DFT results

crystal	space group	system	method	result
beta-gallium sesquioxide	-	vacancy–Ca defect pair (V_Ga–Ca_Ga), charge -1, spin 1/2, on the Ga site with 4 O at a mean 1.84 Å and the Ga site with 6 O at a mean 2.00 Å, about C1 symmetry, nucleus: Ga with 4 O at 1.80 to 1.97 Å, 2.71 Å from the atom with the most spin	PBEsol on HSE06 geometries	⁶⁹Ga quadrupole coupling constant 43.9 MHz; Voronoi spin population of the atom -0.001 electrons
wurtzite GaN	P63mc	Al on Ga's site next to Ca on Ga's site, charge +1, spin 1, about C1 symmetry, nucleus: Ga with 4 N at 1.91 to 1.98 Å, 4.07 Å from the atom with the most spin	DFT-HSE06	⁶⁹Ga quadrupole coupling constant 24.9 MHz; EFG asymmetry (Vxx − Vyy)/Vzz 0.52; Voronoi spin population of the atom -0.005 electrons; Ns↑ − Ns↓ in the atom's PAW sphere -0.005 electrons; p-orbital spin population in the atom's PAW sphere -0.010 electrons; d-projected spin magnetization within the atom's PAW sphere 0.009 electrons